crystal; space group; theory; result
ThBa2O4; Pbam; r2SCAN; "electric field gradient V_zz at Ba -11.2 ×10²¹ V/m²; η of the EFG at Ba 0.17; absolute value of the nuclear quadrupole coupling constant of barium 63.6 MHz; Ba NQR frequency ν_NQR (highest line) 32.0 MHz; electric field gradient V_zz at Th 52.4 ×10²¹ V/m²; η of the EFG at Th 0.05"
Pd2Sc3Si4; C2/m; r2SCAN; "electric field gradient V_zz at Pd -4.30 ×10²¹ V/m²; η of the EFG at Pd 0.65; absolute value of the nuclear quadrupole coupling constant of palladium 68.7 MHz; Pd NQR frequency ν_NQR (highest line) 19.2 MHz"
Ti5Si3B; P63/mcm; r2SCAN; "electric field gradient V_zz at Si -3.51 ×10²¹ V/m²; η of the EFG at Si 0.85; electric field gradient V_zz at B 0.75 ×10²¹ V/m²; η of the EFG at B 0.00; absolute value of the nuclear quadrupole coupling constant of boron 0.733 MHz; B NQR frequency ν_NQR (highest line) 0.366 MHz"
Ce3NaRb4S8; R-3m; r2SCAN+rVV10; "electric field gradient V_zz at Na 0.38 ×10²¹ V/m²; η of the EFG at Na 0.00; absolute value of the nuclear quadrupole coupling constant of sodium 0.957 MHz; Na NQR frequency ν_NQR (highest line) 0.479 MHz"
YNaSiS4; P21; r2SCAN; "electric field gradient V_zz at Si -1.11 ×10²¹ V/m²; η of the EFG at Si 0.57"
RhBaAs; P213; r2SCAN+rVV10; "electric field gradient V_zz at As 6.36 ×10²¹ V/m²; η of the EFG at As 0.00; absolute value of the nuclear quadrupole coupling constant of arsenic 47.8 MHz; As NQR frequency ν_NQR (highest line) 23.9 MHz"
ZnCoY4; C2/c; r2SCAN; "electric field gradient V_zz at Co 1.41 ×10²¹ V/m²; η of the EFG at Co 0.14; absolute value of the nuclear quadrupole coupling constant of cobalt 14.4 MHz; Co NQR frequency ν_NQR (highest line) 3.07 MHz; electric field gradient V_zz at Zn 3.33 ×10²¹ V/m²; η of the EFG at Zn 0.78"
Rh2MnV; P4/mmm; r2SCAN; "electric field gradient V_zz at V 2.11 ×10²¹ V/m²; η of the EFG at V 0.00; absolute value of the nuclear quadrupole coupling constant of vanadium 2.65 MHz; V NQR frequency ν_NQR (highest line) 0.567 MHz; electric field gradient V_zz at Mn -0.21 ×10²¹ V/m²; η of the EFG at Mn 0.00"
C13H11ClN2O2; P21; r2SCAN+rVV10; "electric field gradient V_zz at Cl 34.1 ×10²¹ V/m²; η of the EFG at Cl 0.13; absolute value of the nuclear quadrupole coupling constant of chlorine 67.3 MHz; Cl NQR frequency ν_NQR (highest line) 33.7 MHz"
Cs3GeTe3; C2/c; r2SCAN+rVV10; "electric field gradient V_zz at Ge -2.38 ×10²¹ V/m²; η of the EFG at Ge 0.65; absolute value of the nuclear quadrupole coupling constant of germanium 11.3 MHz; Ge NQR frequency ν_NQR (highest line) 1.81 MHz"
Mo3W4V; Immm; r2SCAN; "electric field gradient V_zz at V -0.64 ×10²¹ V/m²; η of the EFG at V 0.90; absolute value of the nuclear quadrupole coupling constant of vanadium 0.809 MHz; V NQR frequency ν_NQR (highest line) 0.158 MHz"
Cs3CeF6; Fm-3m; r2SCAN+U; "electric field gradient V_zz at Ce 0.00 ×10²¹ V/m²; electric field gradient V_zz at F -1.45 ×10²¹ V/m²; η of the EFG at F 0.00"
ScZr8; I4/mmm; r2SCAN; "electric field gradient V_zz at Sc 0.24 ×10²¹ V/m²; η of the EFG at Sc 0.00; absolute value of the nuclear quadrupole coupling constant of scandium 1.25 MHz; Sc NQR frequency ν_NQR (highest line) 0.269 MHz"
Y3AlVS7; P63; r2SCAN; "electric field gradient V_zz at V -0.81 ×10²¹ V/m²; η of the EFG at V 0.00; absolute value of the nuclear quadrupole coupling constant of vanadium 1.02 MHz; V NQR frequency ν_NQR (highest line) 0.218 MHz"
Y2Mo4Al3C3; C2/c; r2SCAN; "electric field gradient V_zz at Y -2.70 ×10²¹ V/m²; η of the EFG at Y 0.81"
SnCuY; Pnma; r2SCAN; "electric field gradient V_zz at Y -1.61 ×10²¹ V/m²; η of the EFG at Y 0.56; electric field gradient V_zz at Cu 1.39 ×10²¹ V/m²; η of the EFG at Cu 0.20; absolute value of the nuclear quadrupole coupling constant of copper 7.39 MHz; Cu NQR frequency ν_NQR (highest line) 3.72 MHz"
FeI2; C2/m; r2SCAN+U+rVV10; "electric field gradient V_zz at Fe 18.2 ×10²¹ V/m²; η of the EFG at Fe 0.07; electric field gradient V_zz at I -7.54 ×10²¹ V/m²; η of the EFG at I 0.81; absolute value of the nuclear quadrupole coupling constant of iodine 125 MHz; I NQR frequency ν_NQR (highest line) 34.2 MHz"
GeO2; Fddd; r2SCAN; "electric field gradient V_zz at Ge -1.90 ×10²¹ V/m²; η of the EFG at Ge 0.69; absolute value of the nuclear quadrupole coupling constant of germanium 9.00 MHz; Ge NQR frequency ν_NQR (highest line) 1.44 MHz"
PbMnIn2I6; R3; r2SCAN+U+rVV10; "electric field gradient V_zz at Pb 2.44 ×10²¹ V/m²; η of the EFG at Pb 0.04; electric field gradient V_zz at Mn 0.22 ×10²¹ V/m²; η of the EFG at Mn 0.00; absolute value of the nuclear quadrupole coupling constant of manganese 1.74 MHz; Mn NQR frequency ν_NQR (highest line) 0.521 MHz"
RhZr5; P4/mmm; r2SCAN; "electric field gradient V_zz at Rh -2.79 ×10²¹ V/m²; η of the EFG at Rh 0.00"
Zn5Pd6Y; Cmmm; r2SCAN; "electric field gradient V_zz at Y -2.09 ×10²¹ V/m²; η of the EFG at Y 0.64"
GdK3P2; Ibam; r2SCAN+rVV10; "electric field gradient V_zz at Gd -13.6 ×10²¹ V/m²; η of the EFG at Gd 0.15; absolute value of the nuclear quadrupole coupling constant of gadolinium 417 MHz; Gd NQR frequency ν_NQR (highest line) 209 MHz; electric field gradient V_zz at P 2.64 ×10²¹ V/m²; η of the EFG at P 0.19"
InCo2Y3; P4/mmm; r2SCAN; "electric field gradient V_zz at Co 1.59 ×10²¹ V/m²; η of the EFG at Co 0.00; absolute value of the nuclear quadrupole coupling constant of cobalt 16.1 MHz; Co NQR frequency ν_NQR (highest line) 3.45 MHz; electric field gradient V_zz at In -9.13 ×10²¹ V/m²; η of the EFG at In 0.00"
Ba2CaCu4O8; Cmmm; r2SCAN; "electric field gradient V_zz at Ba 8.75 ×10²¹ V/m²; η of the EFG at Ba 0.54; absolute value of the nuclear quadrupole coupling constant of barium 49.9 MHz; Ba NQR frequency ν_NQR (highest line) 26.2 MHz; electric field gradient V_zz at Ca -1.70 ×10²¹ V/m²; η of the EFG at Ca 0.10"
NbBa3As4; Pnma; r2SCAN+rVV10; "electric field gradient V_zz at Nb 5.13 ×10²¹ V/m²; η of the EFG at Nb 0.33; absolute value of the nuclear quadrupole coupling constant of niobium 39.7 MHz; Nb NQR frequency ν_NQR (highest line) 6.56 MHz"
NiNbGe; Pnma; r2SCAN; "electric field gradient V_zz at Nb 3.70 ×10²¹ V/m²; η of the EFG at Nb 0.45; absolute value of the nuclear quadrupole coupling constant of niobium 28.6 MHz; Nb NQR frequency ν_NQR (highest line) 4.69 MHz; electric field gradient V_zz at Ni 2.07 ×10²¹ V/m²; η of the EFG at Ni 0.23"
AgSrTe2Se4; I-42m; r2SCAN+rVV10; "electric field gradient V_zz at Ag 2.12 ×10²¹ V/m²; η of the EFG at Ag 0.00; electric field gradient V_zz at Sr -1.60 ×10²¹ V/m²; η of the EFG at Sr 0.00; absolute value of the nuclear quadrupole coupling constant of strontium 11.8 MHz; Sr NQR frequency ν_NQR (highest line) 1.96 MHz"
In2Ca2O5; Ima2; r2SCAN; "electric field gradient V_zz at Ca -3.95 ×10²¹ V/m²; η of the EFG at Ca 0.83; absolute value of the nuclear quadrupole coupling constant of calcium 3.90 MHz; Ca NQR frequency ν_NQR (highest line) 0.774 MHz"
Na3IBr2; Immm; r2SCAN+rVV10; "electric field gradient V_zz at I -3.37 ×10²¹ V/m²; η of the EFG at I 0.61; absolute value of the nuclear quadrupole coupling constant of iodine 56.0 MHz; I NQR frequency ν_NQR (highest line) 15.8 MHz; electric field gradient V_zz at Br 1.02 ×10²¹ V/m²; η of the EFG at Br 0.53"
Mo3LiCsO10; Pnma; r2SCAN; "electric field gradient V_zz at Cs -4.57 ×10²¹ V/m²; η of the EFG at Cs 0.57; absolute value of the nuclear quadrupole coupling constant of cesium 0.379 MHz; Cs NQR frequency ν_NQR (highest line) 0.078 MHz; electric field gradient V_zz at Li -0.15 ×10²¹ V/m²; η of the EFG at Li 0.35"
BiZn2K2As; P-6m2; r2SCAN+rVV10; "electric field gradient V_zz at K -0.68 ×10²¹ V/m²; η of the EFG at K 0.00; absolute value of the nuclear quadrupole coupling constant of potassium 0.992 MHz; K NQR frequency ν_NQR (highest line) 0.496 MHz; electric field gradient V_zz at Bi -11.1 ×10²¹ V/m²; η of the EFG at Bi 0.00"
C12H9Cl2NO4; P-1; r2SCAN+rVV10; "electric field gradient V_zz at N 2.30 ×10²¹ V/m²; η of the EFG at N 0.35; absolute value of the nuclear quadrupole coupling constant of nitrogen 1.13 MHz; N NQR frequency ν_NQR (highest line) 0.951 MHz"